DFT results

1. cassiterite (tin dioxide), Ga on the Sn site, charge +1, spin 1, about C2v symmetry, nucleus: Ga with 6 O at 1.90 to 2.21 Å, part of the defect, 2.21 Å from the atom with the most spin: r²SCAN on HSE06 geometries C_Q(⁶⁹Ga) 24.1 MHz, spin-up minus spin-down electron count in the atom's Voronoi cell -0.013 electrons
2. densified amorphous SiO2, reaction Si-O + H2O → Si-OH + H-O of one molecule with one Si-O bond, at one 1.62 Å bond picked as typical, with the attacked Si bonded to 4 O, and the leaving O to 2 Si at an angle of 137° to the bond: r²SCAN+rVV10 (remark: this method missed its lab check on reaction energies; the glass is a bond-switching model; other bonds change too; the attacked bond doesn't fully break) reaction energy ΔE referenced to the isolated molecule and the bare glass, negative if favorable 0.89 eV
3. the reaction Ru(Me-amd)2(CO)2* → Ru(Me-amd)(CO)2* + Me-amd* on Ru(0001), Me-amd: N,N'-dimethylacetamidinate: harmonic transition-state theory on RPBE//rev-vdW-DF2 (remark: DFT didn't follow the whole path) base-10 logarithm of the forward reaction rate constant in s⁻¹ at 200 °C 12.6, base-10 logarithm of the forward reaction rate constant in s⁻¹ at 300 °C 12.8, base-10 logarithm of the forward reaction rate constant in s⁻¹ at 400 °C 12.8, base-10 logarithm of the per-site reverse rate constant in s⁻¹ at 300 °C and unit coverages 0.9, log10 of the probability of reaction per surface impingement from the gas at 300 °C -9.5
4. amorphous In-Zn oxide (In:Zn = 1:1), O atom (bonded to 3 In and 1 Zn; 3.68 Å from the defect) at interstitial H (charge -1; as a hydroxyl; nearest metals In at 2.6 Å, In at 2.6 Å, Zn at 2.7 Å, In at 2.7 Å and Zn at 2.7 Å): HSE06 on r²SCAN geometries (remark: such values missed their lab check; a learned potential made the glass; the structure isn't a minimum in HSE06; it may ionize in a larger cell; metals trap two of the electrons, and in HSE06 such forms are almost never as stable as charge +1; includes a lasting rearrangement of the glass) electric quadrupole coupling constant C_Q of the O-17 nucleus 2.68 MHz
5. Fe (Im-3m), C trapped at a vacancy, ferromagnetic, C next to 5 Fe: RPBE (remark: not checked against measurements) vacancy trapping energy of interstitial carbon neglecting zero-point energy (positive when trapping is favorable) 0.46 eV, interstitial C–vacancy binding energy including zero-point energy (positive = attractive) 0.48 eV
6. gas-phase reaction MoCl5 + Si(NH2)4 → Mo(NH2)Cl4 + SiCl(NH2)3, second reactant: a molecular model of an amino group; surface modeled: silicon nitride: ωB97X-D3(BJ) length of the reacting Mo–Cl bond in the first reactant 2.28 angstrom, Mayer bond order of the first reactant's reacting molybdenum–chlorine bond 1.13, Hirshfeld charge of Mo in the first reactant 0.65 e, bond distance d(Si–N) (reactant 2, reacting bond) 1.72 angstrom, BO_Mayer(Si–N) of the reacting bond in reactant 2 1.18, net atomic charge of Si in the second reactant from Hirshfeld analysis 0.46 e
7. a-Si2N2O, reaction Si-N + NH3 → Si-NH2 + H-N of one molecule with one Si-N bond, averaged over 3 representative bonds: r²SCAN on r²SCAN+rVV10 geometries (remark: the same calculation in r2SCAN+rVV10 missed its lab check on reaction energies; a learned potential made the glass; at some sites the attacked bond doesn't fully break) reaction energy ΔE referenced to the isolated molecule and the bare glass, negative if favorable 1.98 eV
8. the aqueous cleavage of the Si-Si bond of Si(OH)2-Si on an edge of a ten-atom cage cut from silicon and capped with H, as on a (100) face (a cluster model of silicon) by water, 3 further explicit waters, in pure water, direct path with no adduct: r²SCAN-D4/SMD//B3LYP-D4 (remark: this method missed its lab check) reactant-complex free energy at 25 °C, referenced to the free reactants 4.5 kJ/mol, Gibbs free energy of TS1 (Si–O formation, Si–Si cleavage and H transfer) relative to the separated reactants at 25 °C 58.5 kJ/mol, Gibbs free energy change from the separated reactants to the bond-cleaved intermediate bearing a new group on the central atom at 25 °C 44.0 kJ/mol, TS2 free energy vs. free reactants (2 H transfers, 25 °C) 39.1 kJ/mol, Gibbs energy ΔG of the post-reactive complex relative to the reactants at infinite separation (25 °C) -79.9 kJ/mol